Simulation summary

At the PBEsol level, the (10-10) surface of TiMoN2 (P-3m1) (7.4 Å film) shows an average nearest-neighbor distance of 2.068 Å, a distance between the top and bottom atomic planes of the slab of 6.124 Å and a minimum interatomic distance of 1.982 Å.
According to PBEsol, the (100) surface of TiNbO4 (I-4m2) (7.8 Å film) has an average nearest-neighbor distance of 1.877 Å, a distance between the top and bottom atomic planes of the slab of 6.196 Å and a minimum interatomic distance of 1.781 Å.
At the vdW-DF2 level, a 2D sheet of PbSeO$_3$ (P2$_1$/m, no. 11) (number of layers: 2) shows an EA of 3.40 eV.
According to SevenNet-0 (machine-learned potential), InAlS$_3$ (R3c, no. 161) has an atomic volume of 19.8 Å³/atom.
At the PBEsol level, the (010) surface of Na2CuF4 (P21/c) (13.8 Å film) shows a largest single-site spin moment (m$_{max}$) of 0.694 μB.
At the PET-OMAD-S (machine-learned potential) level, the (100) face of ZrTiGe$_2$Si$_2$ (C2, no. 5) (thickness t = 6.6 Å) shows a surface energy σ of 1.66 J m⁻².
At the PET-OMat-S (machine-learned potential) level, a 2D sheet of SnPt$_3$S$_2$Se$_6$ (P2/m, no. 10) (1 layer thick) (remark: doubtful: it includes the strain energy of another functional's geometry) shows a ΔH$_f$ of -0.38 eV/atom.
According to PBE, the (111) face of Pt$_3$Al (Pm-3m, no. 221) (thickness t = 8.9 Å) has a density of states N(E) averaged over approximately E$_F$ ± 0.2 eV of 0.868 states/eV per atom.
At the revTPSS level, the (10-10) face of Al$_2$InN$_3$ (P-3m1, no. 164) (thickness t = 13.1 Å) (remark: doubtful: it includes the strain energy of another functional's geometry) shows a surface energy σ of 3.09 J m⁻².
At the rev-vdW-DF2 level, the (100) face of Cu$_2$GeTe$_3$ (Imm2, no. 44) (thickness t = 6.4 Å) (remark: doubtful: it includes the strain energy of another functional's geometry) shows a surface energy σ of 0.45 J m⁻².
According to PBE, Na$_3$WMo$_2$O$_6$ (C2/m, no. 12) has an incompressibility of 149 GPa.
At the PBEsol level, Se$_{\mathrm{Sb}}$ in SrHfSb$_2$ (R-3m, no. 166) (sublattice concentration 1/14) shows a ΔE$_{sub}$ of -1.37 eV.
At the PBE level, neutral Va$_{\mathrm{O}}$ (site 2 of 2) in BaYCu$_2$O$_5$ (P4/mmm, no. 123) (relative to the pure elements, supercell of 36 atoms) shows a defect formation enthalpy ΔH$_f$ of 0.74 eV.
At the LDA level, the (11-20) surface of HgZnSe2 (P3m1) (4.1 Å film) shows a calculated minimum vertical band gap of 1.907 eV.
At the PBE level, ScTaNb$_2$Re$_2$ (Imm2, no. 44) shows a density of states N(E) averaged over approximately E$_F$ ± 0.4 eV of 0.545 states/eV per atom and a mixing energy relative to ScNb$_3$Re$_2$ and ScTa$_3$Re$_2$ in the Cm structure of 12.34 meV atom⁻¹.
At the PET-OMAD-S (machine-learned potential) level, the (11-20) face of Y$_2$O$_2$Se (P-3m1, no. 164) (thickness t = 3.8 Å) shows a surface energy σ of 1.01 J m⁻².